Simulation summary

## Ge, $\mathrm{P_{Ge}}$ defect, 1-in-54 replacement
revPBE results
remark: doubtful: it includes the strain energy of another functional's geometry
ΔE$_{sub}$: 0.12 eV

## half-Heusler MgCuSn, $\mathrm{Li_{Mg}}$ defect, 1-in-8 replacement
r2SCAN meta-GGA results
ΔE$_{sub}$: 0.17 eV

## orthorhombic In$_{5}$AlAs$_{4}$P$_{2}$ [Pmm2], $\mathrm{Zn_{In}}$ defect (site 2 of 3), 1-in-10 replacement
vdW-DF-C09 results
remark: doubtful: it includes the strain energy of another functional's geometry
ΔE$_{sub}$: 0.54 eV

## trigonal TaNbVN$_{3}$ [P3m1], $\mathrm{Na_{Ta}}$ defect, 1-in-4 replacement
revTPSS results
remark: doubtful: it includes the strain energy of another functional's geometry
ΔE$_{sub}$: 4.47 eV

## L12 ScPt3 [Pm-3m], Y substituting for Sc, 1 in 8
DFT (PBE) results
ΔE$_{sub}$: 0.35 eV

## SnGeSi6 [P-42m], P substituting for Ge, 1 in 4
DFT (PBE) results
ΔE$_{sub}$: 0.35 eV

## tetragonal Hf$_{2}$ZrTiO$_{8}$ [I$\bar{4}$], $\mathrm{Si_{Ti}}$ defect, 1-in-4 replacement
PET-OMat-S (machine-learned potential) results
ΔE$_{sub}$: 1.00 eV

## Nb$_{2}$AlC MAX phase [P6$_{3}$/mmc], $\mathrm{N_{C}}$ defect, 1-in-8 replacement
PET-OMat-S (machine-learned potential) results
ΔE$_{sub}$: -0.77 eV

## Cd₃SSeTe [P3m1], Sb_{Te} defect, 1/4 substitution
SevenNet-0 (machine-learned potential) results
ΔE$_{sub}$: 0.90 eV

## GeSi2C2Sn [I-4m2], Bi substituting for Ge, 1 in 5
r2SCAN meta-GGA results
ΔE$_{sub}$: 2.54 eV

## trigonal PdTeSe [P3m1], $\mathrm{S_{Se}}$ defect, 1-in-9 replacement
DFT (PBEsol) results
ΔE$_{sub}$: 0.16 eV

## ilmenite-type MgSnO3 [R-3], Si substituting for Sn, 1 in 8
PET-OMat-S (machine-learned potential) results
ΔE$_{sub}$: -2.42 eV

## KBi2 [I41/amd], Rb substituting for K, under +3.6% of biaxial strain in the (001) plane, 1 in 8
DFT (PBEsol) results
ΔE$_{sub}$: -0.04 eV

## rhombohedral Al$_{2}$PAs [R3m], $\mathrm{Sn_{As}}$ defect, biaxial ε$_{∥}$ = +1.2% in (0001) ({111} in cubic indices), 1/7 substitution
SevenNet-0+D3(BJ) (machine-learned potential) results
ΔE$_{sub}$: 1.56 eV

## rhombohedral Li$_{2}$HfWO$_{6}$ [R3], $\mathrm{Na_{Li}}$ defect (3-fold site), 1-in-8 replacement
DFT (PBE) results
ΔE$_{sub}$: 0.77 eV

## trigonal ZrWS$_{3}$Se [P3m1], $\mathrm{Re_{W}}$ defect, 1-in-4 replacement
DFT (PBE) results
remark: doubtful: it includes the strain energy of another functional's geometry
ΔE$_{sub}$: 1.36 eV

## trigonal SnPtSe$_{4}$ [P$\bar{3}$m1], $\mathrm{Bi_{Se}}$ defect (next to 3 Sn), 1-in-16 replacement
DFT-LDA results
remark: doubtful: it includes the strain energy of another functional's geometry
ΔE$_{sub}$: 1.23 eV

## triclinic Sn$_{3}$Si$_{5}$ [P1], $\mathrm{Sb_{Si}}$ defect (site 4 of 5), 1-in-20 replacement
r2SCAN meta-GGA results
remark: doubtful: it includes the strain energy of another functional's geometry
ΔE$_{sub}$: 0.28 eV

## Ti2HfCN2 [Imm2], Zr substituting for Ti (site 2 of 2), 1 in 10
PET-MAD-S 1.6 (machine-learned potential) results
ΔE$_{sub}$: 0.14 eV

## chalcopyrite ZnSnSb$_{2}$, $\mathrm{Te_{Sb}}$ defect, 1-in-16 replacement
MACE-MPA-0 (machine-learned potential) results
ΔE$_{sub}$: -0.19 eV

## Hf3Zr2N5 [C2/m], C substituting for N (next to 6 Hf), 1 in 15
SevenNet-l3i5 (machine-learned potential) results
ΔE$_{sub}$: 1.26 eV

## trigonal In$_{2}$GaP$_{3}$ [P3m1], $\mathrm{Ge_{In}}$ defect (site 2 of 2), 1-in-8 replacement
DFT-LDA results
remark: doubtful: it includes the strain energy of another functional's geometry
ΔE$_{sub}$: 1.00 eV

## trigonal TaMoS$_{3}$Te [P3m1], $\mathrm{In_{Ta}}$ defect, 1-in-4 replacement
DFT (PBEsol) results
remark: doubtful: it includes the strain energy of another functional's geometry
ΔE$_{sub}$: 3.95 eV

## orthorhombic Al$_{2}$Se$_{2}$ClBr [Pmm2], $\mathrm{O_{Br}}$ defect, -1.2% biaxial strain in the (001) plane (indexed on the ordered cell), 1 in 4
PBE+D3(BJ) results
remark: doubtful
ΔE$_{sub}$: -0.78 eV